## Ca16 F7 N8 S1 [P-1, #2]
DFT-HSE06 results
remark: the magnetic order is undecided
max. atomic moment: 0.40 μ_B
magnetisation μ0M: 0.02 T
magnetic energy difference ΔE = E_other − EFM (lowest-energy other order): 0.0 meV per magnetic atom

## B2 TiCo [Pm-3m, #221]
DFT-r2SCAN results
max. atomic moment: 1.40 μ_B
magnetisation μ0M: 0.39 T
absolute value of the spin polarization at EF: 66 %
magnetic energy difference ΔE = E_other − EFM (lowest-energy other order): 83.8 meV per magnetic atom

## Bi1 Mo1 O4 [P2/c, #13]
DFT-r2SCAN results
max. atomic moment: 0.43 μ_B
magnetisation μ0M: 0.00 T
magnetic energy difference ΔE = E_other − EFM (lowest-energy other order): -2 meV per magnetic atom

## Ce2 Co3 Ge5 [Ibam, #72]
DFT-r2SCAN results
remark: the magnetic order is undecided
max. atomic moment: 1.16 μ_B
magnetisation μ0M: 0.00 T
absolute value of the spin polarization at EF: 56 %

## Sc5Co [C2/m]
DFT-r2SCAN results
max. atomic moment: 1.06 μ_B
magnetisation μ0M: 0.00 T
absolute value of the spin polarization at EF: 0.00 %
magnetic energy difference ΔE = E_other − EFM (lowest-energy other order): -4 meV per magnetic atom

## Pd3 Rh2 [R-3m, #166]
DFT-r2SCAN results
remark: the magnetic order is undecided
max. atomic moment: 0.15 μ_B
magnetisation μ0M: 0.10 T
absolute value of the spin polarization at EF: 6 %
magnetic energy difference ΔE = E_other − EFM (lowest-energy other order): 0.0 meV per magnetic atom

## Ca3 Y1 [P4/nmm, #129]
r²SCAN+rVV10 results
remark: the magnetic order is undecided
max. atomic moment: 0.22 μ_B
magnetisation μ0M: 0.04 T
absolute value of the spin polarization at EF: 25 %
magnetic energy difference ΔE = E_other − EFM (lowest-energy other order): 1 meV per magnetic atom

## La2 N1 [R-3m, #166]
r²SCAN+rVV10 results
max. atomic moment: 0.09 μ_B
magnetisation μ0M: 0.11 T
absolute value of the spin polarization at EF: 26 %